Simulation summary

Task: estimate the DFT-HSE06 result for a Si dopant on an In site (SiIn) in tetragonal CuInTe$_{2}$ in I$\bar{4}$2d, no. 122 (1 out of 8).
Answer: substitution energy 2.15 eV

Task: estimate the DFT-HSE06 result for trigonal BaLaPd$_{2}$Sb$_{2}$(11$\bar{2}$0) surface in P$\bar{3}$m1, no. 164 (9.1 Å thick layer).
Answer: calculated band gap 0.00 eV

Q: What does DFT-r2SCAN give for tetragonal Ba$_{3}$O$_{6}$Y$_{2}$(101) surface in I4/mmm, no. 139 (4.3 Å thick layer)?
A: The calculated smallest direct gap is 3.088 eV.

Task: estimate the DFT-HSE06 result for monoclinic Ag$_{2}$In$_{2}$SSe$_{3}$ in Pc, no. 7.
Answer: volume 27.4 Å³ per atom

Task: estimate the TM result for triclinic Mg$_{7}$N$_{12}$P$_{4}$Re in P1, no. 1 (closely spaced impurity pair) (remark: doubtful: it includes the strain energy of another functional's geometry).
Answer: interaction energy of the pair (negative for attraction) -2.398 eV

Q: What does r2SCAN+SOC give for a neutral vacancy on the Bi sublattice (VBi) in cubic BiPdTi$_{6}$ in Pm$\bar{3}$, no. 200 (cell size N$_{atoms}$ = 32)?
A: The density of states within about 0.4 eV of the Fermi level is 1.149 states/eV per atom.

Q: What does DFT-PBEsol give for a neutral vacancy on the Sn sublattice (VSn) (site 2 of 2) in a sheet of BiSbSnTe$_{4}$ (28-atom cell, chemical potentials of the pure elements) (remark: doubtful)?
A: The formation energy is 1.53 eV.

Task: estimate the DD-RSH-CAM result for an Al dopant on a Zn site (AlZn) (site 1 of 2) in trigonal BeMgTe$_{4}$Zn$_{2}$ in P3m1, no. 156 (1 out of 8) (remark: doubtful).
Answer: net spin moment of the cell 0.000 μB and largest spin moment on one atom 0.000 μB

Task: estimate the DFT-r2SCAN result for the (101) surface of Pd5Cu4 in I4/mmm (13.4 Å film).
Answer: mean distance to the nearest neighbour 2.579 Å, distance between the film's outermost nuclei 12.13 Å and shortest distance between two atoms 2.495 Å

Task: estimate the DFT-PBEsol result for the (110) surface of TaPt in Cmcm (8.1 Å film).
Answer: work function 4.33 eV

Q: What does DD-r2SCANH give for monoclinic MoSe$_{7}$TeW$_{3}$ in Pm, no. 6?
A: The calculated widest gap near the Fermi level is 1.335 eV and the calculated gap between filled and empty levels is 1.335 eV.

Task: estimate the MACE-MPA-0 (machine-learned potential) result for DyY2PdIn5 in Amm2.
Answer: bulk modulus 61 GPa

Q: What does PET-OMat-S (machine-learned potential) give for tetragonal ordered Ir$_{3}$Sn$_{0.75}$Ge$_{0.25}$ in P$\bar{4}$2m, no. 111 (remark: doubtful: the cell and its end members may not have kept one structure)?
A: The energy of mixing from Ir3Ge and Ir3Sn in the I4/mcm structure is 30.86 meV/atom.

Task: estimate the DFT-PBEsol result for a Ru dopant on a W site (RuW) in hexagonal Al$_{5}$W in P6$_{3}$22, no. 182 (1 out of 6).
Answer: substitution energy -0.68 eV

Q: What does DFT-PBEsol give for a neutral Bi vacancy in Ba2CuBiO6 in I4/mmm (40-atom cell, from the pure elements) (remark: doubtful)?
A: The formation energy is 6.99 eV.

Q: What does r2SCAN+rVV10 give for FeMnPtPd2Ni3 in Pm?
A: The density of states within about 0.4 eV of the Fermi level is 0.727 states/eV per atom, the spin polarisation near the Fermi level is -56.83 %, the largest spin moment on one atom is 3.856 μB and the energy of mixing from FePt2Pd2Ni3 and FeMn2Pd2Ni3 in the P2/m structure is 6.897 meV/atom.

Task: estimate the r2SCAN+SOC result for RuPdSb in F-43m.
Answer: density of states within about 0.4 eV of the Fermi level 0.577 states/eV per atom

Q: What does DFT-HSE06 give for rhombohedral BaIrNiZn(11$\bar{2}$0) surface in R3m, no. 160 (6.4 Å thick layer)?
A: The calculated band gap is 0.00 eV.

Task: estimate the optPBE-vdW result for Sn substituting for Se in wurtzite ZnSe in P63mc (1 in 18).
Answer: substitution energy 3.57 eV

Task: estimate the DFT-PBEsol result for a Nb dopant on a Ti site (NbTi) in orthorhombic PdTi martensite (1 out of 16).
Answer: substitution energy 0.60 eV

Task: estimate the MS-PBEl result for a S dopant on an O site (SO) (site 2 of 4) in tetragonal Ba$_{3}$O$_{9}$Ta$_{2}$Zr in P4/mmm, no. 123 (1 out of 18).
Answer: density of states within about 0.4 eV of the Fermi level 0.187 states/eV per atom

Task: estimate the DFT-PBEsol result for rhombohedral BaGe$_{2}$Pd(11$\bar{2}$0) surface in R$\bar{3}$m, no. 166 (4.3 Å thick layer).
Answer: surface energy 0.85 J/m²

Task: estimate the HSE12s result for tetragonal Ag$_{8}$Rh in I4/mmm, no. 139.
Answer: calculated band gap 0.00 eV

Task: estimate the DFT-HSE06 result for monoclinic BiSbSe$_{5}$Sn$_{2}$(010) surface in Cm, no. 8 (8.8 Å thick layer).
Answer: electron affinity 4.16 eV